Computed values

RPBE-D3//r2SCAN+rVV10 run on C2H4 on mono-Cl-terminated Si(100)-(2×1), both dimer atoms carrying one Cl each, coverage 0.85 per nm², reacted: 2 of its C on 1 Si, inserted into a surface bond, and in the surface 1 Si-Si bond opened (remark: not checked against measurements; other products may be lower) finished: adsorption energy of the reacted state relative to the gas-phase molecule (negative if exothermic) = -0.13 eV
HSE06-D3//r2SCAN+rVV10 run on hexafluoroacetylacetone (enol) adsorbed on amorphous SiO2 with 4.1 Si-CH3 per nm², coverage 0.69 per nm², reacted: C6H5O2F6 (with CH3 from the surface, on Si) (remark: not checked against measurements; one small patch, and a learned potential made the glass; other products may be lower) finished: adsorption energy of the reacted state relative to the gas-phase molecule (negative if exothermic) = -1.51 eV
r2SCAN+rVV10 run on SiMe3Cl adsorbed on fluorinated monoclinic HfO2(001), with 7.6 bridging F per nm², coverage 0.95 per nm², reacted: split into SiC3H9 (on O) and Cl (on Hf), 1 Si-Cl bond opened (remark: not checked against measurements; one of several forms of this termination; the surface is metastable, as it has a lower form; other products may be lower) finished: adsorption energy of the reacted state relative to the gas-phase molecule (negative if exothermic) = -1.47 eV
rev-vdW-DF2//r2SCAN+rVV10 run on HCl on a hydroxylated hexagonal La2O3(0001) slab with 10.0 surface OH per nm², coverage 0.83 per nm², reacted: split into Cl (on La) and H (on O), 1 Cl-H bond opened (remark: not checked against measurements; one of several forms of this termination; the surface is metastable, as it has a lower form; other products may be lower) finished: adsorption energy of the reacted state relative to the gas-phase molecule (negative if exothermic) = -2.03 eV
r2SCAN+rVV10 run on acetic acid adsorbed on hydroxylated wurtzite ZnO(10-10), with 3.0 terminal OH, 3.0 bridging OH and 3.0 H2O per nm², coverage 0.75 per nm², reacted: split into C2H3O2 (on Zn) and H (on O), 1 O-H bond opened (remark: not checked against measurements; other products may be lower) finished: adsorption energy of the reacted state relative to the gas-phase molecule (negative if exothermic) = -1.19 eV
rev-vdW-DF2 run on WOCl4 adsorbed on Ru(0001)-(2×2)-O with 0.25 ML O in hcp hollows, coverage 0.99 per nm², reacted: split into WOCl3 (on O and Ru) and Cl (on Ru), 1 W-Cl bond opened (remark: not checked against measurements; other products may be lower) finished: adsorption energy of the reacted state relative to the gas-phase molecule (negative if exothermic) = -3.13 eV
rev-vdW-DF2 run on MeSO3H adsorbed on Mo(110), with half a layer of O in threefold hollows (2×1), coverage 0.89 per nm², reacted: split into CH3SO3 (on Mo) and H (on O), 1 O-H bond opened (remark: not checked against measurements; other products may be lower) finished: adsorption energy of the reacted state relative to the gas-phase molecule (negative if exothermic) = -1.68 eV
rev-vdW-DF2//r2SCAN+rVV10 run on Cl2 on mono-H-terminated Ge(100)-(2×1), both dimer atoms carrying one H each, coverage 0.78 per nm², reacted: split into 2 × Cl (on Ge), 1 Cl-Cl bond opened (remark: not checked against measurements; other products may be lower) finished: adsorption energy of the reacted state relative to the gas-phase molecule (negative if exothermic) = -2.87 eV
rev-vdW-DF2//r2SCAN+rVV10 run on atomic N adsorbed on hydroxylated anatase TiO2(001), with 4.7 terminal OH per nm², coverage 0.78 per nm², reacted: NH (with H from the surface, on O and Ti) (remark: not checked against measurements; the real surface's reconstruction is left out; other products may be lower) finished: adsorption energy of the reacted state relative to the gas-phase molecule (negative if exothermic) = -2.33 eV
ωB97M-V//r2SCAN+rVV10 run on atomic O adsorbed on chlorinated α-Al2O3(0001), with 5.1 terminal Cl and 5.1 bridging OH per nm², coverage 0.73 per nm², reacted: OCl (with Cl from the surface, on Al) (remark: not checked against measurements; other products may be lower) finished: adsorption energy of the reacted state relative to the gas-phase molecule (negative if exothermic) = -2.45 eV
r2SCAN+rVV10 run on TiCl4 adsorbed on GaAs(110), with one OH on each top Ga and one H on each top As, coverage 0.74 per nm², reacted: split into TiOCl3 (with O from the surface, unbound) and Cl (on Ga), 1 Ti-Cl bond opened (remark: not checked against measurements; the surface is metastable, as it has a lower form; other products may be lower) finished: adsorption energy of the reacted state relative to the gas-phase molecule (negative if exothermic) = -1.81 eV